Computed values

A Ba-for-Si substitution in zinc-blende GeSi was studied in HSE06 (remark: not converged with the cell's size; a charge may not be stable), where its zero phonon line (hole capture at charge -1) equals 0.73 eV.
Interstitial Ni in monoclinic Al7 Ga1 N8 (Cm) (chemically ordered alloy) was studied in HSE06 (remark: a lower state may be missing; this method missed its lab check on levels), where its zero phonon line (hole capture at charge 0) equals 2.89 eV, its relaxation energy (hole capture at charge 0) equals 0.89 eV, its mean phonon energy (hole capture at charge 0) equals 69 meV, its lower bound on the Huang Rhys factor (hole capture at charge 0) equals 13.0, its classical barrier to nonradiative capture (hole capture at charge 0) equals 1.13 eV and its emission peak if radiative (hole capture at charge 0) equals 2.00 eV.
Interstitial C in corundum (Al2O3) was studied in HSE06 (remark: a lower state may be missing; this method missed its lab check on levels), where its zero phonon line (hole capture at charge -1) equals 4.87 eV, its relaxation energy (hole capture at charge -1) equals 2.02 eV, its mean phonon energy (hole capture at charge -1) equals 81 meV, its lower bound on the Huang Rhys factor (hole capture at charge -1) equals 24.8, its classical barrier to nonradiative capture (hole capture at charge -1) equals 1.01 eV and its emission peak if radiative (hole capture at charge -1) equals 2.85 eV.
Ti on Ge's site in rutile GeO2 (P42/mnm) was studied in HSE06 (remark: this method missed its lab check on levels), where its zero phonon line (hole capture at charge -1) equals 3.58 eV, its relaxation energy (hole capture at charge -1) equals 0.87 eV, its mean phonon energy (hole capture at charge -1) equals 89 meV, its lower bound on the Huang Rhys factor (hole capture at charge -1) equals 9.8, its classical barrier to nonradiative capture (hole capture at charge -1) equals 2.10 eV and its emission peak if radiative (hole capture at charge -1) equals 2.71 eV.
Within DD-RSH-CAM, a Be-for-Y substitution in cubic Y2O3 (at the 8a Wyckoff position with 6 O nearest neighbours, average distance 2.28 Å) (remark: this method missed its lab check on levels) is found to have a zero phonon line (electron capture at charge 0) of 4.53 eV, a relaxation energy (electron capture at charge 0) of 1.37 eV, a mean phonon energy (electron capture at charge 0) of 49 meV, a lower bound on the Huang Rhys factor (electron capture at charge 0) of 27.7, a classical barrier to nonradiative capture (electron capture at charge 0) of 1.83 eV and an emission peak if radiative (electron capture at charge 0) of 3.16 eV.
Within HSE06, interstitial N in Te1 Zn1 (remark: a lower state may be missing; this method missed its lab check on levels) is found to have a zero phonon line (electron capture at charge 0) of 1.26 eV, a relaxation energy (electron capture at charge 0) of 0.31 eV, a mean phonon energy (electron capture at charge 0) of 25 meV, a lower bound on the Huang Rhys factor (electron capture at charge 0) of 12.2, a classical barrier to nonradiative capture (electron capture at charge 0) of 0.74 eV and an emission peak if radiative (electron capture at charge 0) of 0.96 eV.
Interstitial O in rutile MgF2 was studied in HSE06 (remark: a lower state may be missing; this method missed its lab check on levels), where its zero phonon line (hole capture at charge -1) equals 4.88 eV, its relaxation energy (hole capture at charge -1) equals 3.77 eV, its mean phonon energy (hole capture at charge -1) equals 44 meV, its lower bound on the Huang Rhys factor (hole capture at charge -1) equals 86.5 and its classical barrier to nonradiative capture (hole capture at charge -1) equals 0.08 eV.
Within HSE06, interstitial Na in cubic C (Fd-3m) (remark: the carriers may be the host's own; a lower state may be missing; this method missed its lab check on levels) is found to have a zero phonon line (hole capture at charge 0) of 3.90 eV, a relaxation energy (hole capture at charge 0) of 1.29 eV, a mean phonon energy (hole capture at charge 0) of 58 meV, a lower bound on the Huang Rhys factor (hole capture at charge 0) of 22.1, a classical barrier to nonradiative capture (hole capture at charge 0) of 1.32 eV and an emission peak if radiative (hole capture at charge 0) of 2.61 eV.
Ce on W's site in 2H-WSe2 (P63/mmc) was studied in r²SCAN+rVV10 with HSE06 band edges (remark: not checked against measurements), where its zero phonon line (hole capture at charge -2) equals 0.77 eV, its relaxation energy (hole capture at charge -2) equals 0.04 eV and its emission width at 300 K (hole capture at charge -2) equals 0.11 eV.
Ir on Si's site in α-quartz SiO2 (P3221) was studied in HSE06, where its zero phonon line (hole capture at charge -1) equals 4.31 eV, its relaxation energy (hole capture at charge -1) equals 0.98 eV, its mean phonon energy (hole capture at charge -1) equals 103 meV, its lower bound on the Huang Rhys factor (hole capture at charge -1) equals 9.5, its classical barrier to nonradiative capture (hole capture at charge -1) equals 2.84 eV and its emission peak if radiative (hole capture at charge -1) equals 3.33 eV.
Within DD-RSH-CAM, a Gd-for-Si substitution in beta-Si3N4 (P63/m) (remark: this method missed its lab check on levels) is found to have a zero phonon line (electron capture at charge 0) of 5.14 eV, a relaxation energy (electron capture at charge 0) of 1.93 eV, an emission peak if radiative (electron capture at charge 0) of 3.21 eV and an emission width at 300 K (electron capture at charge 0) of 0.92 eV.
Within HSE06, interstitial Ti in cubic CdS (F-43m) (remark: a lower state may be missing; this method missed its lab check on levels) is found to have a zero phonon line (hole capture at charge +2) of 1.14 eV, a relaxation energy (hole capture at charge +2) of 0.66 eV, a mean phonon energy (hole capture at charge +2) of 35 meV, a lower bound on the Huang Rhys factor (hole capture at charge +2) of 18.9, a classical barrier to nonradiative capture (hole capture at charge +2) of 0.09 eV and an emission peak if radiative (hole capture at charge +2) of 0.49 eV.
Within r²SCAN with HSE06 band edges + a polaron self-interaction correction, a Li-for-Si substitution in sinoite (Si2ON2) (remark: an unsure finite-size correction; a charge may not be stable) is found to have a zero phonon line (electron capture at charge -2) of 3.07 eV, a relaxation energy (electron capture at charge -2) of 0.99 eV, a mean phonon energy (electron capture at charge -2) of 100 meV, a lower bound on the Huang Rhys factor (electron capture at charge -2) of 10.0, a classical barrier to nonradiative capture (electron capture at charge -2) of 1.08 eV and an emission width at 300 K (electron capture at charge -2) of 0.76 eV.
Within DD-RSH-CAM, a N-for-O substitution in hexagonal La2O3 (P-3m1) (lattice site of multiplicity 1 and Wyckoff letter a, bonded to 6 La and 6 O, bond lengths averaging 2.94 Å) (remark: this method missed its lab check on levels) is found to have a zero phonon line (hole capture at charge -1) of 3.16 eV, a relaxation energy (hole capture at charge -1) of 0.94 eV, a mean phonon energy (hole capture at charge -1) of 44 meV, a lower bound on the Huang Rhys factor (hole capture at charge -1) of 21.3, a classical barrier to nonradiative capture (hole capture at charge -1) of 1.30 eV and an emission peak if radiative (hole capture at charge -1) of 2.21 eV.
Within DD-RSH-CAM, a vanadium-for-C substitution in zinc-blende SiC (remark: this method missed its lab check on levels) is found to have a zero phonon line (hole capture at charge +1) of 1.40 eV, a relaxation energy (hole capture at charge +1) of 0.45 eV, a mean phonon energy (hole capture at charge +1) of 63 meV, a lower bound on the Huang Rhys factor (hole capture at charge +1) of 7.1, a classical barrier to nonradiative capture (hole capture at charge +1) of 0.50 eV and an emission peak if radiative (hole capture at charge +1) of 0.95 eV.
Within HSE06, a Cr-for-Ti substitution in anatase TiO2 (remark: this method missed its lab check on levels) is found to have a zero phonon line (electron capture at charge 0) of 1.87 eV, a relaxation energy (electron capture at charge 0) of 1.07 eV, a mean phonon energy (electron capture at charge 0) of 84 meV, a lower bound on the Huang Rhys factor (electron capture at charge 0) of 12.8, a classical barrier to nonradiative capture (electron capture at charge 0) of 0.15 eV and an emission peak if radiative (electron capture at charge 0) of 0.80 eV.
Within HSE06, interstitial P in γ-InSe (R3m) (remark: a lower state may be missing; this method missed its lab check on levels) is found to have a zero phonon line (hole capture at charge -1) of 0.70 eV.
Within HSE06, interstitial N in As1 Ga1 (remark: a lower state may be missing; this method missed its lab check on levels) is found to have a zero phonon line (electron capture at charge 0) of 0.53 eV, a relaxation energy (electron capture at charge 0) of 0.50 eV, a mean phonon energy (electron capture at charge 0) of 32 meV, a lower bound on the Huang Rhys factor (electron capture at charge 0) of 15.4 and a classical barrier to nonradiative capture (electron capture at charge 0) of 0.00 eV.
Within r²SCAN+rVV10 with HSE06 band edges, an As-for-Ge substitution in triclinic Ge4 S1 Se3 (P-1) (ordered alloy, 2i site coordinated by 1 S and 2 Se, mean distance 2.53 Å) (remark: this method missed its lab check on levels) is found to have a zero phonon line (electron capture at charge 0) of 0.73 eV, a relaxation energy (electron capture at charge 0) of 0.66 eV, a mean phonon energy (electron capture at charge 0) of 11 meV, a lower bound on the Huang Rhys factor (electron capture at charge 0) of 61.4 and a classical barrier to nonradiative capture (electron capture at charge 0) of 0.00 eV.
Within HSE06, interstitial Au in Mg1 O1 (remark: a lower state may be missing; a charge may not be stable; this method missed its lab check on levels) is found to have a zero phonon line (hole capture at charge 0) of 5.22 eV, a relaxation energy (hole capture at charge 0) of 1.52 eV, a mean phonon energy (hole capture at charge 0) of 55 meV, a classical barrier to nonradiative capture (hole capture at charge 0) of 2.26 eV, an emission peak if radiative (hole capture at charge 0) of 3.70 eV and an emission width at 300 K (hole capture at charge 0) of 0.77 eV.
Within r²SCAN with HSE06 band edges, interstitial Ti in ferroelectric LiTaO3 (R3c) (remark: a lower state may be missing; the guest may have taken a host atom's site) is found to have a zero phonon line (hole capture at charge +3) of 3.89 eV, a relaxation energy (hole capture at charge +3) of 1.04 eV, a mean phonon energy (hole capture at charge +3) of 74 meV, a lower bound on the Huang Rhys factor (hole capture at charge +3) of 14.0, a classical barrier to nonradiative capture (hole capture at charge +3) of 1.96 eV and an emission width at 300 K (hole capture at charge +3) of 0.69 eV.
Interstitial Ru in orthorhombic As1 Ge1 Se1 (Pnna) was studied in DD-RSH-CAM (remark: a lower state may be missing; this method missed its lab check on levels), where its zero phonon line (electron capture at charge +1) equals 1.49 eV, its relaxation energy (electron capture at charge +1) equals 0.40 eV, its mean phonon energy (electron capture at charge +1) equals 16 meV, its classical barrier to nonradiative capture (electron capture at charge +1) equals 0.76 eV, its emission peak if radiative (electron capture at charge +1) equals 1.10 eV and its emission width at 300 K (electron capture at charge +1) equals 0.34 eV.
Interstitial Al in rhombohedral BaTiO3 was studied in DD-RSH-CAM (remark: a lower state may be missing; this method missed its lab check on levels), where its zero phonon line (hole capture at charge +2) equals 3.67 eV, its relaxation energy (hole capture at charge +2) equals 1.34 eV, its mean phonon energy (hole capture at charge +2) equals 80 meV, its lower bound on the Huang Rhys factor (hole capture at charge +2) equals 16.7, its classical barrier to nonradiative capture (hole capture at charge +2) equals 1.02 eV and its emission peak if radiative (hole capture at charge +2) equals 2.33 eV.
A H-for-Ge substitution in tetragonal Ge1 Si3 (P-4m2) (chemically ordered alloy) was studied in HSE06 (remark: may be too deep; this method missed its lab check on levels), where its zero phonon line (hole capture at charge -1) equals 0.63 eV, its relaxation energy (hole capture at charge -1) equals 0.26 eV, its mean phonon energy (hole capture at charge -1) equals 27 meV, its lower bound on the Huang Rhys factor (hole capture at charge -1) equals 9.9, its classical barrier to nonradiative capture (hole capture at charge -1) equals 0.13 eV and its emission peak if radiative (hole capture at charge -1) equals 0.37 eV.
Within HSE06, a Mo-for-Nb substitution in trigonal LiNbO3 (remark: a charge may not be stable) is found to have a zero phonon line (hole capture at charge 0) of 3.56 eV, a relaxation energy (hole capture at charge 0) of 1.20 eV, a mean phonon energy (hole capture at charge 0) of 84 meV, a lower bound on the Huang Rhys factor (hole capture at charge 0) of 14.3, a classical barrier to nonradiative capture (hole capture at charge 0) of 1.16 eV and an emission peak if radiative (hole capture at charge 0) of 2.36 eV.
Interstitial Zn in wurtzite BeO (P63mc) was studied in HSE06 (remark: a lower state may be missing; the guest may have taken a host atom's site; this method missed its lab check on levels), where its zero phonon line (hole capture at charge +1) equals 5.65 eV, its relaxation energy (hole capture at charge +1) equals 1.75 eV, its emission peak if radiative (hole capture at charge +1) equals 3.90 eV and its emission width at 300 K (hole capture at charge +1) equals 0.98 eV.
Within HSE06, B on N's site in wurtzite AlN (P63mc) is found to have a zero phonon line (hole capture at charge -1) of 2.85 eV, a relaxation energy (hole capture at charge -1) of 0.72 eV, a mean phonon energy (hole capture at charge -1) of 74 meV, a lower bound on the Huang Rhys factor (hole capture at charge -1) of 9.7, a classical barrier to nonradiative capture (hole capture at charge -1) of 1.57 eV and an emission peak if radiative (hole capture at charge -1) of 2.13 eV.
Within DD-RSH-CAM, interstitial N in macedonite (PbTiO3) (remark: a lower state may be missing; this method missed its lab check on levels) is found to have a zero phonon line (hole capture at charge -1) of 2.00 eV, a relaxation energy (hole capture at charge -1) of 1.00 eV, a mean phonon energy (hole capture at charge -1) of 76 meV, a lower bound on the Huang Rhys factor (hole capture at charge -1) of 13.3, a classical barrier to nonradiative capture (hole capture at charge -1) of 0.25 eV and an emission peak if radiative (hole capture at charge -1) of 1.00 eV.
Within r²SCAN with HSE06 band edges, interstitial B in monoclinic HfO2 (P21/c) (remark: a lower state may be missing) is found to have a zero phonon line (hole capture at charge -1) of 4.62 eV, a relaxation energy (hole capture at charge -1) of 1.38 eV, a mean phonon energy (hole capture at charge -1) of 46 meV, a lower bound on the Huang Rhys factor (hole capture at charge -1) of 30.0, a classical barrier to nonradiative capture (hole capture at charge -1) of 1.91 eV and an emission width at 300 K (hole capture at charge -1) of 0.70 eV.
Within r²SCAN with HSE06 band edges, As on Ga's site in β-Ga2O3 (C2/m) (on the 4i site with 6 O neighbours at a mean 2.00 Å) is found to have a zero phonon line (hole capture at charge 0) of 2.70 eV, a relaxation energy (hole capture at charge 0) of 1.08 eV, a mean phonon energy (hole capture at charge 0) of 66 meV, a lower bound on the Huang Rhys factor (hole capture at charge 0) of 16.2, a classical barrier to nonradiative capture (hole capture at charge 0) of 0.61 eV and an emission width at 300 K (hole capture at charge 0) of 0.68 eV.
A Hf-for-Al substitution in Al1 As1 was studied in DD-RSH-CAM (remark: this method missed its lab check on levels), where its zero phonon line (hole capture at charge 0) equals 1.85 eV, its relaxation energy (hole capture at charge 0) equals 0.16 eV, its mean phonon energy (hole capture at charge 0) equals 33 meV, its lower bound on the Huang Rhys factor (hole capture at charge 0) equals 4.7, its classical barrier to nonradiative capture (hole capture at charge 0) equals 4.57 eV and its emission peak if radiative (hole capture at charge 0) equals 1.70 eV.
Within r²SCAN with HSE06 band edges + a polaron self-interaction correction, a Na-for-Zn substitution in rhombohedral Ga1 In1 O4 Zn1 (R3m) (remark: this method missed its lab check on levels) is found to have a zero phonon line (electron capture at charge 0) of 2.15 eV, a relaxation energy (electron capture at charge 0) of 0.62 eV, a mean phonon energy (electron capture at charge 0) of 55 meV, a lower bound on the Huang Rhys factor (electron capture at charge 0) of 11.4, a classical barrier to nonradiative capture (electron capture at charge 0) of 0.93 eV and an emission width at 300 K (electron capture at charge 0) of 0.49 eV.